We ran DFT-PBEsol on NbCo2 [P63/mmc] ((10-10) plane strained biaxially by -3%) and found that its density of states within about 0.4 eV of the Fermi energy is 1.389 states/eV per atom, its spin polarisation near the Fermi level is -6.46 %, its maximum local spin moment is 0.646 μB and its average in-plane stress (σxx + σyy)/2 (tensile > 0) is -15.82 GPa.

When MgCdScN [P21/m] (Pm atomic arrangement with 56% mixed pairs) is calculated with HISS (remark: doubtful: it includes the strain energy of another functional's geometry), the configurational energy (P2/m ordering taken as zero) is 27.24 meV atom⁻¹.

We ran DFT (LDA) on RePtSe2Te2 [P-3m1] (remark: doubtful) and found that its mean atomic volume is 21.4 Å³/atom.

We ran evGW@r2SCAN on Pb3SeTe2 [I4/mmm] and found that its calculated direct gap Eg,dir is 0.794 eV and its median energy of optical excitations is 2.490 eV.

We ran DFT-PBEsol on Pb4SnSe2Te3 [I4mm] and found that its calculated energy band gap is 0.00 eV.

We ran MACE-MPA-0 (machine-learned potential) on Hg7Ag2 [P-31m] (at the lattice parameters of Au7Ag2) and found that its c44 is 17.11 GPa, its ν (Hill average) is 0.434, its longitudinal sound velocity vl (polycrystalline) is 3.453 km/s, its transverse sound velocity vt of the polycrystalline aggregate is 1.177 km/s and its θD from elastic constants is 151.9 K.

We ran DFT-PBEsol on TiAgGa [P63/mmc] and found that its mean atomic volume is 15.9 Å³/atom.

When Fe5Co2Pd [R3m] is calculated with MACE-MPA-0 (machine-learned potential) (remark: without LO-TO splitting), the highest optical phonon frequency at Γ is 250 1/cm.

When LaCoGa6 [P4/mmm] is calculated with hybrid DFT (HSE06), the calculated energy band gap is 0.00 eV.

We ran HSE06+D3 on Ga6TeSe2S3 [P3m1] and found that its calculated energy band gap is 0.93 eV.

When ZrVS3Se [Pm] is calculated with HISS (remark: doubtful: the run may have ended in a false, metastable or unconverged electronic or spin state), the net spin moment is 0.20 μB/atom.

We ran MS-B86bl on B1 TaC ((111) plane strained biaxially by -2.4%) and found that its density of states within about 0.2 eV of the Fermi energy is 0.290 states/eV per atom, its mean carrier speed at the Fermi energy is 10.11 10⁵ m/s, its elastic strain energy is 27.32 meV atom⁻¹ and its average in-plane stress (σxx + σyy)/2 (tensile > 0) is -16.89 GPa.